First-principles data

α-cristobalite SiO2(101) with 4.9 NH2 per nm², reaction N-H* + GaMe3 → N-GaMe2* + CH4 (first ligand exchange), 1.63 nm² cell / transition-state theory on rev-vdW-DF2//r²SCAN+rVV10 (remark: r2SCAN+rVV10 missed its lab check on barriers; the surface is metastable, as it has a lower form) / log10 of the first-order rate constant in s⁻¹ for barrier crossing from the adsorbed state at 300 °C: 1.9 / log10 of the first-order rate constant in s⁻¹ for barrier crossing from the adsorbed state at 400 °C: 3.5